{"formula": "amorphous oxide with a metal composition of In:Ga:Zn = 4:1:1", "case": "H atom (neighbours In at 1.91 Å (which has 4 O), In at 2.05 Å (5 O); nearest O at 2.70 and 2.85 Å) at an O vacancy holding one H (charge 0; as H on metal; the missing O was bonded to 3 In; nearest metals In at 1.9 Å, In at 2.3 Å, In at 2.8 Å, In at 3.1 Å and Ga at 3.1 Å)", "xc": "HSE06 on r2SCAN geometries", "remark": "not checked against measurements; a learned potential made the glass; the structure isn't a minimum in HSE06; this form is never the stable one in HSE06", "isotropic hyperfine constant A_iso of ¹H [MHz]": 15.1, "¹H HFCC (smallest-magnitude principal component) [MHz]": 13.3, "middle eigenvalue of the ¹H hyperfine matrix (ordered by magnitude) [MHz]": 13.6, "¹H A-tensor principal value (largest by absolute value) [MHz]": 18.6}